{"formula": "monoclinic Lu6CN2", "sg": "C2/m", "xc": "r²SCAN", "density [g/cm³]": 10.53, "mean distance to the nearest neighbour [Å]": 2.353, "lattice constant a [Å]": 15.02, "lattice constant b [Å]": 3.418, "lattice constant c [Å]": 6.908, "β of the conventional cell [°]": 104.4}